Computed values

At the r2SCAN on r2SCAN+rVV10 geometries level, intact adsorbed tBuNH2 on bare (111)-oriented rhodium surface (at a coverage of 1.01/nm²) shows a post-adsorption work function φ of 3.81 eV.
At the r2SCAN on r2SCAN+rVV10 geometries level, the adsorbed product of the step B2H6 → H* + B2H5* (B2H6 dissociates at its B-H bond) on clean TiN(100) slab (at a coverage of 0.86/nm²) (remark: the product may have lower forms) shows a post-adsorption work function φ of 3.71 eV.
At the r2SCAN on r2SCAN+rVV10 geometries level, intact adsorbed CF3 on bare Mo(110) (coverage 0.89 per nm²) shows a post-adsorption work function φ of 4.76 eV.
According to r2SCAN on r2SCAN+rVV10 geometries, reacted NbCl5 (split into Cl2Nb (on W) and 3 × Cl (on W)) on bare W(110) (coverage 0.88 per nm²) (remark: other products may be lower) has a post-adsorption work function φ of 4.28 eV.
At the r2SCAN on r2SCAN+rVV10 geometries level, intact adsorbed SiMe3F on Ir(111)-(2×2)-O (θ = 1/4, fcc sites) (at a coverage of 0.98/nm²) shows a post-adsorption work function φ of 4.75 eV.